Computed values

Calculations on α-SrSiO3 with r²SCAN (remark: without LO-TO splitting) yield a maximum zone-center phonon frequency (no LO-TO splitting) of 1148 cm⁻¹.
With r²SCAN, we obtain for monoclinic Sr2ScNbO6 in P21/c (remark: without LO-TO splitting) a maximum zone-center phonon frequency (no LO-TO splitting) of 814 cm⁻¹.
With HSE06, we obtain for rhombohedral Ba3W2O9 in R-3c (remark: without LO-TO splitting) a maximum zone-center phonon frequency (no LO-TO splitting) of 889 cm⁻¹.
With PBE0, we obtain for HfSnO4 in P2/c (remark: without LO-TO splitting) a maximum zone-center phonon frequency (no LO-TO splitting) of 770 cm⁻¹.